DFT results

When Ca2OTe (space group I-42d) (on the lattice of Cd2OTe) is calculated with HSE06, the wavenumber of the lowest-lying optical phonon at the Brillouin zone centre (negative if imaginary) is -48.87 cm^-1.
We ran r²SCAN on Mg3VO4 (space group P2/c) (-3.6% biaxial strain in the (100) plane) and found that its largest on-site spin moment is 2.205 Bohr magnetons and its average in-plane stress (tensile positive) is -15.31 GPa.
We ran PBEsol on Ca4Zr3PbO12 (space group Im-3m) and found that its mean atomic volume is 14 Å³ per atom.
We ran r2SCAN+SOC on ScAuAg2 (space group P4mm) and found that its N(E) within ~0.2 eV of E_F is 0.402 states/eV per atom and its Fermi velocity averaged over the Fermi surface is 5.912 10⁵ m/s.
When ordered Cd0.2Zn0.8Se (space group R3m) (-2.25% biaxial strain in the (0001) plane, other dimensions held) is calculated with PET-MAD-S 1.6 (machine-learned potential), the wavenumber of the lowest-lying optical phonon at the Brillouin zone centre (negative if imaginary) is 28.70 cm^-1.
We ran r²SCAN on ordered ReSTe0.75Se0.25 (space group R3m) (-0.5% biaxial strain in the (0001) plane) and found that its lattice strain Δd/d_0 of the (0001) planes is 0.293 %.
When MgCd2ZnSe4 (space group R3m) is calculated with LDA, the hole conductivity effective mass (directional harmonic mean) is 0.234 m₀.
We ran DD-RSH-CAM on Mg2CdZnTe4 (space group Cm) (-1.5% uniaxial strain along [010]) and found that its computed band gap E_g is 2.7 eV.
When ordered LiHgP0.5Sb0.5 (space group R3m) is calculated with PBEsol, the E_form is -0.3 eV atom⁻¹.
We ran PET-MAD-S 1.6 (machine-learned potential) on Ag2GeSeTe2 (space group Cmc21) and found that its E_form is -0.1 eV atom⁻¹.
When CoAl3 (space group P63/mmc) is calculated with r²SCAN, the N(E) within ~0.2 eV of E_F is 0.175 states/eV per atom.
We ran PBEsol on PtAu4 (space group I4/m) (-1.5% biaxial strain in the (100) plane) and found that its wavenumber of the lowest-lying optical phonon at the Brillouin zone centre (negative if imaginary) is 84.06 cm^-1.